DFT results

* atomic H adsorbed on Ir(111) precovered with 1.9 CH2CHCH2 per nm², 1.03 nm² cell: r2SCAN+rVV10//rev-vdW-DF2 (remark: the same calculation in rev-vdW-DF2 missed its lab check on clean surfaces) ΔEf (vs. H₂(g)) -0.55 eV, ΔE_ads relative to the clean surface (positive = weaker adsorption) 0.07 eV
* CH3COH adsorbed on Rh(111): r2SCAN+rVV10//rev-vdW-DF2 (remark: the same calculation in rev-vdW-DF2 missed its lab check; the slab's lower magnetic state isn't used) formation energy relative to CH₄(g), H₂O(g) and H₂(g) 1.61 eV
* CH3CHC adsorbed on Si-terminated IrSi(011) (axes b < a < c): optB88-vdW//rev-vdW-DF2 (remark: the same calculation in rev-vdW-DF2 missed its lab check) formation energy ΔEf with respect to gaseous CH₄ and H₂ 2.93 eV
* Cu(cod) adsorbed on Al-terminated θ-CuAl2(001), cod: 1,5-cyclooctadiene: rev-vdW-DF2 (remark: this method missed its lab check) E_f [reference phases: Cu(s), CH₄(g), H₂(g)] 7.16 eV